TaNi4Pt (space group F-43m) by r²SCAN → N(EF) 0.54 per eV per atom
K3CePa2O9 (space group P-3m1) by r²SCAN → first-neighbor distance r(Pa–O) 2.13 Å, first-neighbor distance r(Ce–O) 2.23 Å, first-neighbor distance r(K–O) 3.07 Å